monoclinic In₂MnPbBr₆ (space group P2₁/c) by r2SCAN+U+rVV10 → formation energy -0.95 eV per atom
trigonal MoV₂Se₂S₄ (space group P3m1) by r2SCAN+rVV10 → spin polarisation at Fermi level -2 %
triclinic PdSBrCl (space group P1̄) by r2SCAN+rVV10 → energy above hull 18 meV/atom, cohesive energy 3.00 eV/atom, density 4.49 g/cm³
tetragonal Hg₂Mg (space group I4/mmm) by r2SCAN meta-GGA → reflectance (450 nm) 79 %, reflectance (550 nm) 77 %, reflectance (633 nm) 77 %, reflectance (650 nm) 77 %
tetragonal Ag₂Pd₉Fe (space group P4/mmm) by r2SCAN meta-GGA → mean Bader basin volume (Fe) 10.6 Å³, mean Bader basin volume (Pd) 15.6 Å³, mean Bader basin volume (Ag) 14.9 Å³
tetragonal AgPt₃La₂Si₄ (space group P4̄m2) by r2SCAN meta-GGA → nearest neighbours (Pt–Si) 2.45 Å, nearest neighbours (Ag–Si) 2.56 Å, nearest neighbours (La–Si) 3.25 Å
hexagonal CrCa₃N₃ (space group P6₃/m) by r2SCAN meta-GGA → field gradient Vzz (Ca) 2.29 ×10²¹ V/m², field gradient's asymmetry (Ca) 0.24, quadrupole coupling size (Ca) 2.26 MHz, highest NQR line (Ca) 0.482 MHz, field gradient Vzz (Cr) 13.7 ×10²¹ V/m², field gradient's asymmetry (Cr) 0.00
CsIn(HPO4)2 (space group P21/c) by r2SCAN meta-GGA → nearest neighbours (H–O) 0.98 Å, nearest neighbours (P–O) 1.51 Å, nearest neighbours (In–O) 2.13 Å, nearest neighbours (Cs–O) 3.07 Å
trigonal V₂Li₂Se₃S (space group P3m1) by r2SCAN meta-GGA → mean Bader charge (Li) 0.89 e, mean Bader charge (V) 1.36 e, mean Bader charge (Se) -1.10 e, mean Bader charge (S) -1.23 e
tetragonal PtTl₂I₄ (space group P4/mmm) by r2SCAN+rVV10 → electron density of states mass 0.66 m_e, effective density of conduction states at 300 K 1.4e+19 per cm³, distance to the next conduction band 2.19 eV, hole mass 0.53 m_e, hole density of states mass 0.50 m_e, effective density of valence states at 300 K 8.8e+18 per cm³
Ba4AgAuO6 (space group Cmcm) by r2SCAN shifted to the HSE06 gap → refractive index at long wavelengths 2.20, electronic permittivity 4.85, refractive index at 589 nm 2.33, birefringence at long wavelengths 0.082, birefringence at 589 nm 0.084, Abbe number 11
tetragonal In₄Pd₁₅Zr (space group P4/mmm) by r2SCAN meta-GGA → colour CIELAB (L*) 84, colour CIELAB (a*) 1, colour CIELAB (b*) 4, colour CIELAB (C*) 4